DFT results

Crystal	System	Functional	Remark	Result
(101)-oriented alpha-cristobalite SiO2 with 4.9 Q3 Si-OH surface sites per nm²	band of the antisymmetric C-H stretch of CH3 bonded to C (2 modes per cell) at the reacting site after the step O-H* + Si(nPr)(OMe)3 → O-Si(nPr)(OMe)2* + MeOH, cell covering 1.6 square nanometres	DFT (PBEsol)	not checked against measurements; the product may have lower forms; rough, from few k-points	infrared intensity (per cell, summed over both in-plane directions) 28 km/mol
Si(001)-2×1 surface without adsorbates	band of the bend of SiH bonded to three Si (2 modes per cell) at the reacting site after the step SiH4(g) → SiH3* + H* (at the two atoms of one dimer (bare Si and bare Si)), cell covering 2.4 square nanometres	r2SCAN+rVV10	not checked against measurements; this method's intensities are noisy on Si and Ge, and weak ones by twofold or more; the product may have lower forms	infrared intensity (per cell, field normal to the surface) 0.6 km/mol